Simulation summary

Compound  Symmetry  Case  Functional  Result
C2H3AgClN  P2_1/m, #11  under 3 GPa  PET-OMat-S+D3(BJ) (machine-learned potential)  minimum optical phonon frequency ω_min at the Γ point (imaginary modes negative) 45.39 cm^-1
In2AlN3  P3m1, #156  -  DFT (r2SCAN)  minimum optical phonon frequency ω_min at the Γ point (imaginary modes negative) 71.96 cm^-1; orientation-averaged phonon thermal conductivity at 300 K 56.14 W m⁻¹ K⁻¹; κ_L perpendicular to c at 300 K 62.30 W m⁻¹ K⁻¹; lattice thermal conductivity parallel to c (300 K) 43.83 W m⁻¹ K⁻¹; average lattice thermal conductivity of the isotopically pure crystal at 300 K 56.56 W m⁻¹ K⁻¹
La2Rh  Fm-3m, #225  -  hybrid DFT (HSE06)  minimum optical phonon frequency ω_min at the Γ point (imaginary modes negative) 73.03 cm^-1
YZnPO  R-3m, #166  sheared by +2.25% between the [1-100] and [11-20] axes  DFT (r2SCAN)  minimum optical phonon frequency ω_min at the Γ point (imaginary modes negative) 85.81 cm^-1
TaCoSi  Cmcm, #63  -  MACE-MPA-0 (machine-learned potential)  minimum optical phonon frequency ω_min at the Γ point (imaginary modes negative) 109.4 cm^-1
Sc2Zr3N4  P-3m1, #164  -  PET-OMAD-S (machine-learned potential)  minimum optical phonon frequency ω_min at the Γ point (imaginary modes negative) 79.91 cm^-1
In3YSb2S6  Cm  -  DFT (r2SCAN)  minimum optical phonon frequency ω_min at the Γ point (imaginary modes negative) 35.01 cm^-1
BaSrAu2Ga2Sn4  Amm2, #38  -  PET-OMat-S (machine-learned potential)  minimum optical phonon frequency ω_min at the Γ point (imaginary modes negative) 39.60 cm^-1